Ba3Ni2O5 [Cmce] by r²SCAN+U -> formation energy -2.06 eV per atom
AuSn5Ge [Pm] by r²SCAN -> volume per atom 29.9 Å^3/atom
SrInRhO4 [P2/c] by r²SCAN -> magnetic moment per atom 0.00 μB per atom
MgInAlSiS6 [P31] by r²SCAN -> G-modulus 18 GPa, Young's modulus 46 GPa